Computed values

amorphous MgSiO3, reaction Mg-O + H2O → Mg-OH + H-O of one molecule with one Mg-O bond, at one 1.99 Å bond picked as typical, with the attacked Mg bonded to 5 O, and the leaving O to 1 Si and 2 Mg at angles of 121° and 145° to the bond, at the transition state by r2SCAN+rVV10 (remark: a learned potential made the glass; other bonds change too; the attacked bond doesn't fully break; the product is barely a minimum) -> Mg–O distance (attacked atom to leaving atom) 2.46 Å, Mg···O separation of the attacked centre and the guest molecule's O 2.05 Å, distance between the O of the molecule and the transferred H 1.74 Å, r(leaving O···transferred H) 1.00 Å
a-MgAl2O4, reaction Mg-O + H2O → Mg-OH + H-O of one molecule with one Mg-O bond, at one 2.27 Å bond picked for a low transition state, with the attacked Mg bonded to 5 O, and the leaving O to 2 Al and 2 Mg at angles of 86°, 89° and 127° to the bond, in the product by r2SCAN+rVV10 (remark: a learned potential made the glass; other bonds change too) -> Mg–O distance (attacked atom to leaving atom) 2.98 Å, Mg···O separation of the attacked centre and the guest molecule's O 2.23 Å, distance between the O of the molecule and the transferred H 1.70 Å, r(leaving O···transferred H) 1.01 Å